Computed values

compound	space group	system	theory	result
Ru₆WNbSi₄	I4/mmm	at 6 GPa	DFT-HSE06	lowest Γ-point phonon frequency excluding acoustic modes (imaginary reported as negative) -26.16 cm-1
Ta₂BaO₆	P4/mmm	-	SOGGA	lowest Γ-point phonon frequency excluding acoustic modes (imaginary reported as negative) 68.41 cm-1
Hf2ZrN	Cmmm	+1.2% uniaxial strain along [010]	MACE-MPA-0 (machine-learned potential)	lowest Γ-point phonon frequency excluding acoustic modes (imaginary reported as negative) 77.15 cm-1
NiV₂	P3̄m1	-	PET-OMat-S (machine-learned potential)	lowest Γ-point phonon frequency excluding acoustic modes (imaginary reported as negative) 69.72 cm-1
Ba2LaSbO6	Fm-3m	on the lattice of Ba2YSbO6	DFT-r2SCAN	lowest Γ-point phonon frequency excluding acoustic modes (imaginary reported as negative) -141.1 cm-1; ε∞ (isotropic average) 4.017; long-wavelength index of refraction (isotropic average) 2.004; birefringence (ne − no) 0.000
Sr2BaAl	P4mm	-	DFT-r2SCAN	lowest Γ-point phonon frequency excluding acoustic modes (imaginary reported as negative) 49.59 cm-1
PtMgSi	F4̄3m	-	DFT-HSE06	lowest Γ-point phonon frequency excluding acoustic modes (imaginary reported as negative) 196.8 cm-1
Cu₂MgGeTe₄	I4̄2m	at 2 GPa	DFT-r2SCAN	lowest Γ-point phonon frequency excluding acoustic modes (imaginary reported as negative) 44.92 cm-1
BaPO3	C2/m	-	DFT-r2SCAN	lowest Γ-point phonon frequency excluding acoustic modes (imaginary reported as negative) -342.0 cm-1
MgHgSn2As3P	P1	+1.5% biaxial strain in the (001) plane	DFT-PBEsol	lowest Γ-point phonon frequency excluding acoustic modes (imaginary reported as negative) 37.60 cm-1
CuMoNbTi	F4̄3m	-1% biaxial strain in the (001) plane	PET-MAD-S 1.6 (machine-learned potential)	lowest Γ-point phonon frequency excluding acoustic modes (imaginary reported as negative) 164.4 cm-1
MoW₃S₄Te₄	P3m1	-3% biaxial strain in the (0001) plane, other dimensions held	rVV10	lowest Γ-point phonon frequency excluding acoustic modes (imaginary reported as negative) 16.65 cm-1